Calculated properties

TiCrCo in Amm2 | r2SCAN | mean Bader charge on titanium atoms 1.30 e | mean Bader charge on chromium atoms -0.30 e | mean Bader charge on cobalt atoms -1.00 e
Mg3FeAl9Si5 in P-62m | r2SCAN | ρλ along the worst axis 30.5 ×10⁻¹⁶ Ω m²
PbTe in I4/mmm | r2SCAN+rVV10 shifted to the HSE06 gap | ordinary refractive index at 589 nm 8.27 | index of refraction along c at a wavelength of 589 nm 4.57; vs measured: PbTe (Fm-3m): refractive index 5.63 (long-wavelength electronic limit), refractive index 5.66 (at 10000 nm, 300 K)
Zr5Ga2Sb2 in Cmce | r2SCAN | DOS at the Fermi level 0.70 per eV per atom
AuScOSe in P2221 | r2SCAN | mean Bader charge on gold atoms -0.08 e | mean Bader charge on scandium atoms 2.02 e | mean Bader charge on oxygen atoms -1.37 e | mean Bader charge on selenium atoms -0.57 e
YScAu2Ga2 in P-3m1 | r2SCAN | Y 4d electron count per atom (filled states) 2.0 | band center ε_4d − EF of occupied Y states -2.63 eV | Sc 3d electron count per atom (filled states) 1.9 | band center ε_3d − EF of occupied Sc states -2.39 eV | Au 5d electron count per atom (filled states) 9.5 | band center ε_5d − EF of occupied Au states -5.40 eV
Ti10CuSn6 in P-31m | r2SCAN | net magnetic moment μ 0.0 μ_B/atom
Ca2Fe22O33 in P1 | r2SCAN+U | K0 169 GPa
Li2La3In4 in C2/m | r2SCAN | V/N 27 Å3/atom
CsRuH2Cl8 in C2/m | r2SCAN+rVV10 | mean Bader charge on cesium atoms 0.89 e | mean Bader charge on ruthenium atoms 1.58 e | mean Bader charge on hydrogen atoms 0.38 e | mean Bader charge on chlorine atoms -0.40 e
TaAuZn2 in P4/mmm | r2SCAN | K0 154 GPa
Rb3AsO3 in P213 | r2SCAN | energy above the ground-state hull 0.0 meV atom⁻¹ | atomization energy per atom 3.63 eV per atom | mass per unit volume 4.03 g/cm3
Sr2Cu3Ga2 in C2/m | r2SCAN | volume-specific absorption cross-section σ_abs/V of a small sphere in H₂O (400–700 nm) 24 μm²/μm³ | volume-specific absorption cross-section σ_abs/V of a small sphere in H₂O (700–1350 nm) 5.8 μm²/μm³
C6H14CuN4O12 in P-1 | r2SCAN+rVV10 | Pugh ratio (K/G) 2.14 | vl 4.41 km/s | vt 2.37 km/s | average acoustic velocity 2.64 km/s | T_Debye 385 K | κ_min 1.2 W m⁻¹ K⁻¹
Nb2V5Mo5 in C2/m | r2SCAN | DOS at the Fermi level 0.79 per eV per atom
V3AsTe3 in P63/m | r2SCAN | principal EFG component Vzz at the V site 1.35 ×10²¹ V/m² | vanadium electric field gradient (EFG) asymmetry parameter 0.64 | magnitude of CQ(V) 1.70 MHz | position of the highest-frequency peak in the vanadium NQR spectrum 0.349 MHz | principal EFG component Vzz at the As site -2.29 ×10²¹ V/m² | arsenic electric field gradient (EFG) asymmetry parameter 0.00